Computed values

Q: What does DFT-r2SCAN give for TiIrPdGa [I-4m2, #119]?
A: The unscreened plasma energy of free electrons is 1.75 eV, the least unscreened plasma energy over polarisations is 1.49 eV, the lowest plasmon is 13.84 eV, the sunlight absorbed by an opaque piece is 45 %, the daylight through a 10 nm film is 18 % and the width of hyperbolic range is 0.00 eV.